First-principles data

r2SCAN+rVV10 run on Rb5HCl4 (Immm) finished: ⟨q_Bader⟩(Rb) = 0.84 e, ⟨q_Bader⟩(H) = -0.78 e, ⟨q_Bader⟩(Cl) = -0.85 e
r2SCAN meta-GGA run on rhombohedral BaNi12B6 (barium nickel boride) (R-3m, No. 166) finished: L* value = 78, CIELAB red-green coordinate a* = 0.00, b* (CIELAB color) = 5, metric chroma C*_ab = 5